Calculated properties

compound & case & theory & remark & core-level Cu 2p3/2 binding energy (from the Fermi level, calibrated to one measured line) [eV] & core-level Cu 2p3/2 binding-energy shift (relative to the substrate's own line) [eV] \\
\hline
bare (111)-oriented copper surface & surface Cu atom (bonded to 9 Cu, and to Cl of the adsorbate; level with the adsorbate-free surface's top heavy atom; one of 4 alike) beside reacted POCl3 (split into Cl2OP (on Cu) and Cl (on Cu)), coverage 1.14 per nm² & RPBE ΔSCF on r2SCAN+rVV10 geometries & its lab check passed, but had no case like this; other products may be lower & 932.60 & -0.21 \\